Calculated properties

Within PBE+D3(BJ), W3NbSe8 (Imm2) (applied [001]–[010] shear of +1.5%) is found to have an energy difference ΔE with respect to the unstrained lattice of 0.297 meV atom⁻¹ and a shear stress of 0.310 GPa.

4H-silicon carbide (P63mc) (+0.75% isotropic strain within the (0001) plane) was studied in r²SCAN, where its energy difference ΔE with respect to the unstrained lattice equals 2.179 meV atom⁻¹ and its average in-plane stress (tensile positive) equals 4.513 GPa.